Relaxed structures from a DFT study of Ni substituting for Al at the Σ5 (310)[001] symmetric tilt grain boundary in θ-CuAl2

They can include metastable forms and reference structures, such as a clean host or a free molecule. Learned potentials proposed many of the starting structures, and made any amorphous part.

A periodic cell (Al111Cu56Ni), relaxed in r2SCAN with the first 28 atoms held:
168
Lattice="9.5995 0 0 -2.3999 9.4891 0 0 0 26.7024" pbc="T T T"
Cu 1.197 1.057 0
Cu 3.603 1.057 0
Cu 5.996 1.057 0
Cu 8.403 1.057 0
Al 0 3.394 0
Al 4.8 3.394 0
Al 2.4 5.23 0
Al 7.2 5.23 0
Al 0 6.384 0
Al 4.8 6.384 0
Al 2.4 8.301 0
Al 7.2 8.301 0
Al 0 8.804 1.514
Al 4.8 8.804 1.514
Al 2.4 2.554 1.641
Al 7.2 2.554 1.641
Cu -1.173 4.744 1.987
Cu 1.174 4.744 1.987
Cu 3.627 4.744 1.987
Cu 5.973 4.744 1.987
Cu -1.173 4.744 24.716
Cu 1.174 4.744 24.716
Cu 3.627 4.744 24.716
Cu 5.973 4.744 24.716
Al 2.4 2.554 25.062
Al 7.2 2.554 25.062
Al 0 8.804 25.188
Al 4.8 8.804 25.188
Al 0 0.727 2.246
Al 4.797 0.73 2.251
Al 2.393 6.949 2.276
Al 7.194 6.946 2.276
Al -0.012 3.113 3.52
Al 4.785 3.117 3.528
Al -0.009 6.299 3.622
Al 4.791 6.302 3.617
Cu -1.208 8.557 3.793
Cu 1.183 8.562 3.794
Cu 3.59 8.56 3.795
Cu 5.981 8.562 3.785
Al 2.385 1.306 4.081
Al 7.178 1.309 4.079
Al 2.388 4.491 4.219
Al 7.19 4.494 4.219
Al 2.373 6.928 5.385
Al 7.175 6.932 5.38
Al -0.024 0.593 5.456
Al 4.777 0.59 5.477
Cu 1.175 2.825 5.74
Cu 8.37 2.825 5.735
Cu 3.574 2.825 5.751
Cu 5.972 2.833 5.752
Al -0.037 5.07 6.008
Al 4.768 5.076 6.006
Al -0.029 8.27 6.058
Al 4.775 8.279 6.053
Al 2.378 1.182 7.301
Al 7.163 1.187 7.303
Al 2.369 4.4 7.356
Al 7.157 4.401 7.369
Cu -1.243 6.639 7.638
Cu 1.16 6.636 7.621
Cu 3.567 6.644 7.62
Cu 5.963 6.65 7.611
Al 2.376 8.87 7.902
Al 7.156 8.881 7.861
Al -0.033 2.521 7.968
Al 4.773 2.569 8.009
Al -0.019 4.951 9.143
Al 4.787 5.042 9.213
Al 4.747 8.121 9.327
Al -0.036 8.153 9.276
Cu 8.369 0.893 9.549
Cu 1.183 0.875 9.555
Cu 3.574 0.907 9.567
Cu 5.976 0.902 9.568
Al 7.176 3.144 9.744
Al 2.403 3.157 9.747
Al 2.357 6.32 9.839
Al 7.201 6.286 9.865
Al -0.006 2.457 11.031
Al 4.783 2.503 11.143
Al 2.353 8.695 11.08
Al 7.26 8.693 11.127
Cu 6.025 4.624 11.421
Cu 8.397 4.642 11.387
Cu 1.221 4.671 11.384
Cu 3.583 4.723 11.378
Ni 5.427 7.078 11.373
Al 0.028 6.887 11.675
Al 7.219 0.308 11.759
Al 2.427 0.705 11.864
Al 4.765 5.656 13.239
Al 4.927 1.024 13.32
Al -0.048 1.099 13.343
Al 2.782 3.197 13.337
Al 0.008 3.855 13.342
Al 2.154 6.015 13.343
Al 7.386 6.074 13.258
Cu 3.648 8.153 13.321
Cu 1.237 8.382 13.347
Al 6.857 3.192 13.396
Cu -1.159 8.421 13.363
Cu 6.032 8.305 13.462
Al 2.445 0.709 14.826
Al 7.212 0.629 14.86
Al -0.009 6.908 15.017
Cu 5.983 4.782 15.247
Cu 1.201 4.698 15.299
Cu 8.358 4.715 15.269
Cu 3.579 4.762 15.264
Al 4.809 7.088 15.384
Al 4.784 2.546 15.518
Al 2.401 8.753 15.594
Al 7.241 8.758 15.629
Al -0.019 2.508 15.655
Al 2.409 3.197 16.933
Al 7.157 3.212 16.915
Al 2.373 6.34 16.861
Al 7.201 6.328 16.868
Cu 1.211 0.931 17.134
Cu 3.592 0.937 17.117
Cu 5.988 0.963 17.117
Cu 8.391 0.952 17.152
Al -0.003 8.181 17.414
Al -0.019 4.978 17.536
Al 4.783 4.999 17.539
Al 4.788 8.313 17.67
Al 0.004 2.564 18.731
Al 4.793 2.568 18.709
Al 2.356 8.911 18.821
Al 7.227 8.904 18.833
Cu 5.994 6.648 19.107
Cu -1.207 6.655 19.073
Cu 1.186 6.654 19.072
Cu 3.582 6.65 19.103
Al 2.393 4.406 19.336
Al 7.194 4.404 19.326
Al 2.403 1.208 19.394
Al 7.19 1.219 19.403
Al -0.003 8.297 20.643
Al -0.01 5.082 20.692
Al 4.789 5.079 20.702
Al 4.797 8.296 20.659
Cu 1.202 2.839 20.966
Cu 3.597 2.837 20.958
Cu 5.999 2.841 20.958
Cu 8.398 2.838 20.961
Al 0.004 0.603 21.244
Al 4.799 0.6 21.237
Al 2.388 6.941 21.325
Al 7.203 6.941 21.326
Al 2.402 4.501 22.485
Al 7.204 4.501 22.485
Al 2.401 1.313 22.621
Al 7.199 1.314 22.619
Cu -1.192 8.567 22.91
Cu 1.198 8.569 22.913
Cu 3.607 8.568 22.912
Cu 5.998 8.566 22.916
Al 0.004 6.306 23.081
Al 4.802 6.307 23.088
Al 0 3.119 23.181
Al 4.802 3.124 23.175
Al 2.401 6.95 24.428
Al 7.203 6.95 24.429
Al 0.004 0.73 24.457
Al 4.803 0.732 24.456

A periodic cell (Al111Cu56Ni), relaxed in r2SCAN with the first 28 atoms held:
168
Lattice="9.5995 0 0 -2.3999 9.4891 0 0 0 26.7024" pbc="T T T"
Cu 1.197 1.057 0
Cu 3.603 1.057 0
Cu 5.996 1.057 0
Cu 8.403 1.057 0
Al 0 3.394 0
Al 4.8 3.394 0
Al 2.4 5.23 0
Al 7.2 5.23 0
Al 0 6.384 0
Al 4.8 6.384 0
Al 2.4 8.301 0
Al 7.2 8.301 0
Al 0 8.804 1.514
Al 4.8 8.804 1.514
Al 2.4 2.554 1.641
Al 7.2 2.554 1.641
Cu -1.173 4.744 1.987
Cu 1.174 4.744 1.987
Cu 3.627 4.744 1.987
Cu 5.973 4.744 1.987
Cu -1.173 4.744 24.716
Cu 1.174 4.744 24.716
Cu 3.627 4.744 24.716
Cu 5.973 4.744 24.716
Al 2.4 2.554 25.062
Al 7.2 2.554 25.062
Al 0 8.804 25.188
Al 4.8 8.804 25.188
Al -0.001 0.729 2.246
Al 4.801 0.727 2.244
Al 2.398 6.949 2.274
Al 7.199 6.951 2.274
Al -0.006 3.114 3.522
Al 4.794 3.115 3.519
Al -0.004 6.302 3.622
Al 4.797 6.303 3.616
Cu -1.2 8.563 3.794
Cu 1.191 8.564 3.793
Cu 3.601 8.563 3.79
Cu 5.992 8.564 3.792
Al 2.396 1.31 4.08
Al 7.198 1.31 4.081
Al 2.397 4.497 4.217
Al 7.197 4.498 4.217
Al 2.382 6.936 5.382
Al 7.189 6.937 5.384
Al -0.006 0.597 5.469
Al 4.79 0.595 5.465
Cu 1.191 2.835 5.741
Cu 3.589 2.83 5.736
Cu 5.991 2.834 5.736
Cu 8.388 2.834 5.743
Al -0.016 5.08 6.012
Al 4.783 5.078 6.005
Al 4.785 8.293 6.05
Al -0.013 8.287 6.061
Al 2.384 1.194 7.303
Al 7.179 1.202 7.302
Al 2.385 4.407 7.359
Al 7.178 4.407 7.363
Cu -1.222 6.655 7.633
Cu 1.174 6.65 7.631
Cu 3.574 6.659 7.607
Cu 5.977 6.66 7.609
Al 2.364 8.894 7.891
Al 7.185 8.894 7.892
Al -0.016 2.545 7.976
Al 4.779 2.551 7.975
Al 4.769 4.998 9.132
Al -0.029 4.983 9.163
Al 4.767 8.212 9.213
Al -0.025 8.165 9.309
Cu 1.186 0.918 9.57
Cu 3.571 0.925 9.57
Cu 5.97 0.934 9.564
Cu 8.363 0.928 9.566
Al 2.383 3.19 9.754
Al 7.162 3.193 9.755
Al 7.178 6.348 9.844
Al 2.365 6.351 9.841
Al -0.027 2.522 11.033
Al 4.769 2.545 11.127
Al 2.378 8.757 11.105
Al 7.164 8.751 11.105
Cu 3.555 4.734 11.347
Cu 5.98 4.734 11.347
Cu 1.19 4.721 11.41
Cu 8.348 4.716 11.415
Al 4.785 6.994 11.594
Al -0.035 6.9 11.72
Al 2.389 0.704 11.853
Al 7.158 0.723 11.851
Al 4.764 1.115 13.355
Al -0.008 1.16 13.355
Al 2.891 3.303 13.358
Al 6.646 3.306 13.353
Al -0.029 3.893 13.354
Ni 4.763 5.375 13.354
Al 2.359 6.082 13.352
Al 7.168 6.088 13.352
Cu -1.235 8.413 13.353
Cu 1.176 8.391 13.351
Cu 3.576 8.417 13.353
Cu 5.969 8.46 13.353
Al 2.387 0.7 14.854
Al 7.155 0.722 14.855
Al -0.035 6.898 14.983
Al 4.779 6.994 15.114
Cu 1.191 4.72 15.293
Cu 8.347 4.718 15.291
Cu 3.555 4.735 15.363
Cu 5.981 4.735 15.36
Al 4.769 2.546 15.582
Al 2.375 8.758 15.601
Al 7.16 8.753 15.602
Al -0.027 2.524 15.674
Al 2.365 6.348 16.865
Al 7.177 6.346 16.865
Al 2.379 3.189 16.953
Al 7.158 3.193 16.952
Cu 1.184 0.917 17.132
Cu 3.568 0.924 17.137
Cu 5.968 0.934 17.14
Cu 8.361 0.93 17.14
Al -0.024 8.165 17.394
Al -0.03 4.984 17.543
Al 4.771 8.214 17.494
Al 4.769 4.996 17.576
Al -0.016 2.548 18.727
Al 4.78 2.55 18.729
Al 2.361 8.894 18.815
Al 7.183 8.893 18.814
Cu 1.174 6.65 19.074
Cu -1.222 6.655 19.073
Cu 3.574 6.66 19.1
Cu 5.976 6.658 19.098
Al 2.385 4.407 19.343
Al 7.181 4.407 19.343
Al 2.382 1.194 19.401
Al 7.177 1.201 19.403
Al -0.013 8.288 20.643
Al -0.02 5.079 20.692
Al 4.78 5.076 20.7
Al 4.787 8.293 20.655
Cu 1.192 2.835 20.962
Cu 3.588 2.829 20.966
Cu 5.992 2.834 20.968
Cu 8.388 2.831 20.961
Al -0.004 0.596 21.236
Al 4.793 0.595 21.238
Al 2.38 6.936 21.323
Al 7.188 6.936 21.321
Al 2.398 4.497 22.485
Al 7.198 4.498 22.486
Al 2.393 1.308 22.623
Al 7.194 1.308 22.621
Cu -1.198 8.562 22.909
Cu 1.193 8.564 22.913
Cu 3.603 8.562 22.913
Cu 5.993 8.564 22.914
Al 0.001 6.303 23.081
Al 4.8 6.303 23.086
Al -0.005 3.118 23.179
Al 4.797 3.118 23.182
Al 2.398 6.948 24.429
Al 7.2 6.949 24.429
Al 0.001 0.728 24.456
Al 4.802 0.726 24.457

A slab (Al111Cu56Ni), relaxed in r2SCAN with the first 28 atoms held:
168
Lattice="9.5995 0 0 -2.3999 9.4891 0 0 0 38.23" pbc="T T F"
Cu -1.171 4.779 16.171
Cu 1.175 4.779 16.171
Cu 3.628 4.779 16.171
Cu 5.974 4.779 16.171
Al 2.402 2.585 16.505
Al 7.201 2.585 16.505
Al 0.002 8.845 16.641
Al 4.801 8.845 16.641
Al 0.002 6.408 18.136
Al 4.801 6.408 18.136
Cu 1.198 1.093 18.152
Cu 3.605 1.093 18.152
Cu 5.998 1.093 18.152
Cu 8.405 1.093 18.152
Al 0.002 3.423 18.158
Al 4.801 3.423 18.158
Al 2.402 5.254 18.166
Al 7.201 5.254 18.166
Al 2.402 8.339 18.163
Al 7.201 8.339 18.163
Al 0.002 8.835 19.67
Al 4.801 8.835 19.67
Al 2.402 2.576 19.808
Al 7.201 2.576 19.808
Cu -1.171 4.767 20.154
Cu 1.176 4.767 20.154
Cu 3.628 4.767 20.154
Cu 5.975 4.767 20.154
Al 2.413 0.143 6.518
Al 7.213 0.142 6.518
Al 0.013 6.917 6.592
Al 4.812 6.917 6.591
Cu -1.176 4.749 6.793
Cu 1.204 4.75 6.789
Cu 3.623 4.749 6.792
Cu 6.003 4.749 6.79
Al 2.414 8.763 7.14
Al 7.214 8.763 7.139
Al 0.012 2.617 7.183
Al 4.811 2.617 7.184
Al 2.41 3.215 8.348
Al 7.21 3.214 8.348
Al 2.414 6.342 8.287
Al 7.214 6.343 8.288
Cu 1.215 0.979 8.628
Cu 3.606 0.979 8.628
Cu 6.015 0.979 8.628
Cu 8.405 0.979 8.628
Al 0.018 5.065 9.022
Al 4.817 5.065 9.022
Al 0.012 8.249 8.977
Al 4.812 8.248 8.977
Al 0.006 2.604 10.167
Al 4.805 2.604 10.167
Al 2.412 8.93 10.275
Al 7.211 8.931 10.276
Cu -1.189 6.697 10.547
Cu 1.218 6.698 10.547
Cu 3.611 6.697 10.547
Cu 6.017 6.698 10.548
Al 2.413 4.451 10.758
Al 7.212 4.451 10.759
Al 2.407 1.226 10.88
Al 7.207 1.226 10.88
Al 0.008 5.127 12.142
Al 4.807 5.127 12.143
Al 0.009 8.323 12.115
Al 4.809 8.323 12.115
Cu 1.207 2.886 12.399
Cu 3.603 2.886 12.403
Cu 6.006 2.886 12.4
Cu 8.403 2.886 12.403
Al 0.005 0.638 12.689
Al 4.805 0.637 12.688
Al 2.412 6.974 12.778
Al 7.212 6.974 12.778
Al 2.4 4.54 13.942
Al 7.2 4.54 13.942
Al 2.403 1.351 14.064
Al 7.204 1.351 14.063
Cu -1.193 8.602 14.37
Cu 1.202 8.6 14.368
Cu 3.607 8.603 14.369
Cu 6.001 8.6 14.368
Al 0.003 6.338 14.54
Al 4.801 6.339 14.54
Al 0.003 3.156 14.627
Al 4.803 3.156 14.627
Al 0 0.771 15.908
Al 4.799 0.771 15.909
Al 2.402 6.984 15.893
Al 7.201 6.983 15.893
Al 0.002 0.749 20.407
Al 4.801 0.75 20.409
Al 2.401 6.972 20.434
Al 7.202 6.97 20.436
Al 0.006 3.139 21.677
Al 4.805 3.14 21.681
Al 0.002 6.318 21.794
Al 4.801 6.32 21.79
Cu -1.193 8.581 21.956
Cu 1.2 8.579 21.956
Cu 3.607 8.58 21.953
Cu 5.999 8.58 21.957
Al 2.406 1.328 22.243
Al 7.201 1.327 22.244
Al 2.404 4.531 22.382
Al 7.2 4.529 22.382
Al 0.007 0.619 23.625
Al 4.805 0.615 23.629
Al 2.408 6.952 23.565
Al 7.209 6.95 23.564
Cu 1.207 2.858 23.893
Cu 3.604 2.862 23.9
Cu 6.007 2.86 23.902
Cu 8.405 2.859 23.89
Al 0.007 5.107 24.184
Al 4.806 5.11 24.181
Al 0.006 8.294 24.217
Al 4.803 8.294 24.214
Al 2.41 1.215 25.433
Al 7.206 1.213 25.432
Al 2.403 4.432 25.531
Al 7.214 4.429 25.531
Cu -1.189 6.674 25.817
Cu 1.209 6.674 25.814
Cu 3.612 6.676 25.813
Cu 6.008 6.676 25.809
Al 0.007 2.603 26.123
Al 4.805 2.602 26.135
Al 2.408 8.912 26.055
Al 7.208 8.911 26.051
Al 0.013 5.014 27.343
Al 4.81 5.017 27.346
Al 0.017 8.222 27.461
Al 4.809 8.223 27.462
Cu 1.212 0.972 27.666
Cu 3.6 0.973 27.672
Cu 6.016 0.974 27.672
Cu 8.406 0.972 27.662
Al 2.396 3.214 27.935
Al 7.217 3.214 27.931
Al 7.207 6.361 28.049
Al 2.408 6.372 28.052
Al 0.005 2.515 29.248
Al 4.804 2.528 29.214
Al 2.409 8.845 29.195
Al 7.211 8.821 29.181
Cu -1.185 4.73 29.596
Cu 1.2 4.734 29.596
Cu 6.006 4.75 29.582
Cu 3.61 4.755 29.583
Al 2.39 0.632 29.926
Al 7.226 0.625 29.922
Al 0.008 6.971 29.875
Al 4.805 6.961 29.889
Al 2.409 6.391 31.019
Al 7.206 6.383 31.02
Al 7.139 3.076 31.148
Al 2.481 3.088 31.156
Ni 4.81 3.45 31.342
Cu -1.202 8.516 31.42
Cu 1.22 8.531 31.414
Cu 3.593 8.537 31.415
Cu 6.016 8.516 31.42
Al 0.001 1.183 31.632
Al 0.009 3.869 31.701
Al 4.801 1.202 31.764

A slab (Al111Cu56Ni), relaxed in r2SCAN with the first 28 atoms held:
168
Lattice="9.5995 0 0 -2.3999 9.4891 0 0 0 38.23" pbc="T T F"
Cu -1.171 4.779 16.171
Cu 1.175 4.779 16.171
Cu 3.628 4.779 16.171
Cu 5.974 4.779 16.171
Al 2.402 2.585 16.505
Al 7.201 2.585 16.505
Al 0.002 8.845 16.641
Al 4.801 8.845 16.641
Al 0.002 6.408 18.136
Al 4.801 6.408 18.136
Cu 1.198 1.093 18.152
Cu 3.605 1.093 18.152
Cu 5.998 1.093 18.152
Cu 8.405 1.093 18.152
Al 0.002 3.423 18.158
Al 4.801 3.423 18.158
Al 2.402 5.254 18.166
Al 7.201 5.254 18.166
Al 2.402 8.339 18.163
Al 7.201 8.339 18.163
Al 0.002 8.835 19.67
Al 4.801 8.835 19.67
Al 2.402 2.576 19.808
Al 7.201 2.576 19.808
Cu -1.171 4.767 20.154
Cu 1.176 4.767 20.154
Cu 3.628 4.767 20.154
Cu 5.975 4.767 20.154
Al 2.412 0.142 6.519
Al 7.211 0.143 6.518
Al 0.008 6.917 6.593
Al 4.809 6.918 6.591
Cu -1.179 4.749 6.793
Cu 3.621 4.75 6.793
Cu 1.201 4.75 6.79
Cu 6.001 4.75 6.79
Al 2.413 8.763 7.142
Al 7.212 8.763 7.142
Al 0.01 2.617 7.183
Al 4.809 2.618 7.184
Al 2.408 3.215 8.348
Al 7.208 3.215 8.348
Al 2.413 6.343 8.288
Al 7.213 6.343 8.288
Cu 1.214 0.98 8.628
Cu 3.604 0.98 8.629
Cu 6.013 0.98 8.629
Cu 8.403 0.98 8.629
Al 0.016 5.064 9.023
Al 4.815 5.065 9.023
Al 0.011 8.249 8.978
Al 4.81 8.249 8.977
Al 0.004 2.603 10.167
Al 4.803 2.604 10.167
Al 2.41 8.931 10.276
Al 7.21 8.931 10.276
Cu -1.19 6.698 10.547
Cu 1.216 6.698 10.548
Cu 3.61 6.698 10.548
Cu 6.016 6.698 10.547
Al 2.411 4.451 10.759
Al 7.211 4.452 10.759
Al 2.406 1.225 10.881
Al 7.205 1.225 10.882
Al 0.007 5.127 12.143
Al 4.807 5.128 12.143
Al 0.008 8.323 12.116
Al 4.808 8.323 12.116
Cu 1.205 2.886 12.399
Cu 3.602 2.886 12.404
Cu 6.005 2.886 12.401
Cu 8.401 2.886 12.404
Al 0.004 0.637 12.688
Al 4.803 0.638 12.689
Al 2.412 6.975 12.779
Al 7.211 6.975 12.778
Al 2.399 4.54 13.943
Al 7.2 4.541 13.943
Al 7.203 1.35 14.064
Al 2.401 1.35 14.064
Cu -1.193 8.602 14.369
Cu 1.201 8.601 14.369
Cu 3.606 8.603 14.37
Cu 6.001 8.6 14.367
Al 0.003 6.339 14.54
Al 4.802 6.34 14.54
Al 0.003 3.156 14.627
Al 4.802 3.157 14.627
Al 0 0.77 15.908
Al 4.799 0.772 15.908
Al 2.402 6.984 15.893
Al 7.201 6.985 15.892
Al 0.001 0.751 20.4
Al 4.802 0.76 20.412
Al 2.403 6.973 20.431
Al 7.2 6.972 20.43
Al 0.007 3.135 21.668
Al 4.805 3.148 21.701
Al 0.003 6.327 21.78
Al 4.801 6.321 21.788
Cu -1.191 8.586 21.943
Cu 1.201 8.586 21.953
Cu 3.607 8.584 21.954
Cu 6 8.583 21.951
Al 7.198 1.331 22.249
Al 2.411 1.334 22.252
Al 2.406 4.53 22.382
Al 7.199 4.532 22.385
Al 0.008 0.626 23.611
Al 4.807 0.623 23.629
Al 2.411 6.952 23.553
Al 7.208 6.961 23.55
Cu 1.207 2.865 23.879
Cu 3.608 2.873 23.933
Cu 6.006 2.869 23.935
Cu 8.405 2.863 23.874
Al 0.008 5.11 24.167
Al 4.804 5.113 24.18
Al 0.004 8.306 24.202
Al 4.804 8.294 24.208
Al 2.41 1.22 25.423
Al 7.211 1.216 25.422
Al 2.372 4.431 25.539
Al 7.244 4.433 25.538
Cu -1.187 6.69 25.782
Cu 1.204 6.687 25.781
Cu 3.612 6.666 25.803
Cu 6.009 6.669 25.794
Al 2.408 8.915 26.043
Al 7.21 8.922 26.023
Al 0.005 2.63 26.107
Al 4.809 2.592 26.179
Al 0.006 5.023 27.327
Al 4.817 5.063 27.378
Al 0.003 8.25 27.414
Al 4.824 8.26 27.403
Cu 1.212 1.008 27.625
Cu 8.413 1.008 27.623
Cu 3.611 0.97 27.682
Cu 6.01 0.971 27.68
Al 2.467 3.232 27.975
Al 7.153 3.227 27.963
Al 2.379 6.354 28.001
Al 7.235 6.402 28.009
Ni 4.81 2.917 28.72
Al 2.415 8.774 29.07
Al 7.214 8.832 29.13
Al 0.009 2.562 29.201
Cu -1.178 4.783 29.569
Cu 1.202 4.786 29.594
Cu 3.605 4.878 29.6
Cu 6.021 4.871 29.576
Al 2.33 0.643 29.844
Al 7.295 0.654 29.843
Al 0.001 7.013 29.838
Al 4.828 7.063 29.833
Al 4.808 1.425 30.831
Al 2.458 3.079 30.991
Al 7.173 3.092 30.991
Al 7.215 6.414 31.042
Al 2.411 6.5 31.003
Cu 1.23 8.652 31.303
Cu 3.594 8.671 31.309
Cu -1.199 8.542 31.382
Cu 6.029 8.559 31.389
Al 0.02 1.223 31.589
Al 4.817 4.021 31.578
Al 0.016 3.908 31.672

A slab (Al111Cu56Ni), relaxed in r2SCAN with the first 28 atoms held:
168
Lattice="9.5995 0 0 -2.3999 9.4891 0 0 0 38.23" pbc="T T F"
Cu -1.171 4.779 16.171
Cu 1.175 4.779 16.171
Cu 3.628 4.779 16.171
Cu 5.974 4.779 16.171
Al 2.402 2.585 16.505
Al 7.201 2.585 16.505
Al 0.002 8.845 16.641
Al 4.801 8.845 16.641
Al 0.002 6.408 18.136
Al 4.801 6.408 18.136
Cu 1.198 1.093 18.152
Cu 3.605 1.093 18.152
Cu 5.998 1.093 18.152
Cu 8.405 1.093 18.152
Al 0.002 3.423 18.158
Al 4.801 3.423 18.158
Al 2.402 5.254 18.166
Al 7.201 5.254 18.166
Al 2.402 8.339 18.163
Al 7.201 8.339 18.163
Al 0.002 8.835 19.67
Al 4.801 8.835 19.67
Al 2.402 2.576 19.808
Al 7.201 2.576 19.808
Cu -1.171 4.767 20.154
Cu 1.176 4.767 20.154
Cu 3.628 4.767 20.154
Cu 5.975 4.767 20.154
Al 2.628 0.08 6.569
Cu 3.6 4.402 6.65
Al -0.145 6.891 6.607
Al 4.617 9.359 6.553
Cu 1.175 4.742 6.73
Cu 5.939 4.623 6.809
Cu 8.375 4.7 6.84
Al 4.445 6.651 6.763
Al 4.812 2.281 6.972
Al 7.25 8.829 7.072
Al -0.008 2.621 7.24
Al 2.313 8.032 7.796
Al 7.139 6.346 8.228
Al 7.133 3.101 8.336
Al 2.425 3.151 8.329
Ni 2.535 5.69 8.522
Cu 5.996 0.818 8.634
Cu 8.391 0.91 8.609
Cu 1.216 0.974 8.624
Cu 3.621 0.884 8.704
Al 4.789 4.974 9.043
Al 0.107 5.088 8.986
Al 4.887 8.186 9.024
Al -0.108 8.255 9.037
Al -0.024 2.602 10.14
Al 4.853 2.514 10.164
Al 7.199 8.928 10.324
Al 2.425 8.953 10.449
Cu -1.189 6.654 10.536
Cu 1.237 6.729 10.507
Cu 6.038 6.643 10.554
Cu 3.626 6.7 10.563
Al 7.211 4.4 10.721
Al 2.431 4.483 10.736
Al 2.39 1.223 10.893
Al 7.227 1.213 10.873
Al 0.018 5.129 12.118
Al 0.01 8.308 12.11
Al 4.821 8.298 12.116
Al 4.828 5.115 12.152
Cu 1.218 2.905 12.367
Cu 3.609 2.901 12.382
Cu 6.021 2.871 12.412
Cu 8.413 2.874 12.399
Al 0.019 0.645 12.702
Al 4.809 0.681 12.781
Al 2.411 6.972 12.775
Al 7.227 6.961 12.779
Al 2.402 4.539 13.939
Al 7.209 4.525 13.945
Al 7.223 1.35 14.081
Al 2.398 1.359 14.062
Cu -1.191 8.599 14.368
Cu 1.203 8.595 14.373
Cu 3.614 8.591 14.38
Cu 6.007 8.592 14.365
Al 0.006 6.333 14.532
Al 4.804 6.334 14.546
Al 0.014 3.156 14.617
Al 4.806 3.159 14.623
Al 0.001 0.772 15.906
Al 4.8 0.773 15.908
Al 2.403 6.982 15.899
Al 7.206 6.981 15.893
Al 4.8 0.75 20.408
Al 0 0.751 20.408
Al 2.399 6.973 20.436
Al 7.199 6.972 20.436
Al 0.005 3.141 21.679
Al 4.804 3.14 21.678
Al 0.001 6.322 21.792
Al 4.801 6.322 21.791
Cu -1.194 8.582 21.954
Cu 1.198 8.582 21.958
Cu 3.606 8.582 21.954
Cu 5.998 8.583 21.958
Al 2.402 1.327 22.245
Al 7.202 1.327 22.245
Al 2.4 4.533 22.382
Al 7.201 4.532 22.382
Al 0.005 0.617 23.632
Al 4.803 0.618 23.631
Al 2.407 6.956 23.565
Al 7.206 6.956 23.565
Cu 1.206 2.861 23.895
Cu 3.602 2.864 23.892
Cu 6.006 2.861 23.895
Cu 8.402 2.864 23.894
Al 0.004 5.11 24.183
Al 4.804 5.11 24.182
Al 0.003 8.3 24.217
Al 4.802 8.299 24.217
Al 2.409 1.221 25.435
Al 7.207 1.221 25.434
Al 2.406 4.428 25.534
Al 7.206 4.428 25.535
Cu -1.191 6.677 25.813
Cu 1.206 6.677 25.81
Cu 3.609 6.677 25.813
Cu 6.006 6.676 25.809
Al 0.006 2.605 26.125
Al 4.805 2.604 26.125
Al 2.408 8.916 26.052
Al 7.208 8.915 26.052
Al 0.009 5.016 27.34
Al 4.809 5.016 27.339
Al 0.012 8.23 27.454
Al 4.811 8.23 27.453
Cu 1.214 0.979 27.673
Cu 3.605 0.979 27.672
Cu 6.014 0.979 27.673
Cu 8.405 0.979 27.672
Al 2.407 3.214 27.942
Al 7.206 3.214 27.942
Al 2.406 6.379 28.048
Al 7.206 6.378 28.048
Al 0.007 2.529 29.245
Al 4.807 2.529 29.245
Al 2.412 8.837 29.192
Al 7.211 8.838 29.192
Cu 1.203 4.75 29.587
Cu 6.003 4.75 29.587
Cu -1.188 4.75 29.589
Cu 3.612 4.75 29.59
Al 2.409 0.631 29.934
Al 7.208 0.632 29.934
Al 0.005 6.983 29.867
Al 4.805 6.983 29.867
Al 2.406 6.386 31.035
Al 7.205 6.387 31.034
Al 2.412 3.053 31.089
Al 7.212 3.054 31.09
Cu -1.204 8.52 31.423
Cu 1.217 8.519 31.421
Cu 3.596 8.52 31.422
Cu 6.017 8.52 31.421
Al 0.005 1.199 31.63
Al 4.803 1.198 31.63
Al 0.013 3.917 31.704
Al 4.813 3.916 31.704
